DFT results

| Compound | Symmetry | Functional | Mean atomic volume [Å3/atom] |
|---|---|---|---|
| Al5P2As3 | I-4m2 | PET-MAD-S 1.6+D3(BJ) (machine-learned potential) | 21.6 |